DFT results

short-circuited NiAl/PbZr0.5Ti0.5O3/NiAl (001) heterostructure with Ni-terminated NiAl and with PbZr0.5Ti0.5O3 in the tetragonal P4mm phase, 17 cation planes thick, ending in PbO, ordered alloy, CsCl-type NiAl strained to fit the film, abrupt single-domain model, at the interface that the polarization points away from by r²SCAN+rVV10 (remark: not checked against measurements) → distance from the film's outermost cations to the electrode's first plane 2.43 Å, buckling of the electrode's first plane 0.25 Å, Bader charge of the nearer half of the electrode 2.06 e/nm², mean Bader charge of the film's outermost O -1.17 e, greatest height of the film's O beyond its outermost cations 0.56 Å
polar Pca2_1 Hf0.5Zr0.5O2(001) slab between the Ti faces of two TiN(111) electrodes shorted together, 8 cation planes thick, ordered alloy, rock-salt TiN strained to fit the film, abrupt single-domain model, polarization counted from cubic fluorite, with 1/2 O removed and 1/2 N added for each outermost cation at its top interface, polarized toward the top interface, at the interface that the polarization points toward by r²SCAN+rVV10 (remark: not checked against measurements; the film became distorted at an interface; the film reconstructed here) → distance from the film's outermost cations to the electrode's first plane 2.63 Å, buckling of the electrode's first plane 0.16 Å, Bader charge of the nearer half of the electrode 6.85 e/nm², mean Bader charge of the film's outermost N -1.79 e, mean Bader charge of the film's outermost O -1.37 e, greatest height of the film's N beyond its outermost cations 1.34 Å